DFT results

When the (110) surface of Li (space group Im-3m) (7.3 Å film) is calculated with PBE+D3(BJ), the electronic density of states near the Fermi level (within about 0.2 eV) is 0.495 states/eV per atom.
When an orthorhombic NbZn₂Zr(010) slab (space group Amm2) (7.9 Å slab) is calculated with optB88-vdW, the electronic density of states near the Fermi level (within about 0.2 eV) is 1.146 states/eV per atom.
When rock-salt NTi is calculated with SCAN, the electronic density of states near the Fermi level (within about 0.2 eV) is 0.410 states/eV per atom and the Fermi-surface average of v_F is 7.313 10⁵ m/s.
We ran GGA-PBE on a (001) surface slab of CHf (~9 Å thick, outermost Hf replaced by Ta) and found that its electronic density of states near the Fermi level (within about 0.2 eV) is 0.188 states/eV per atom.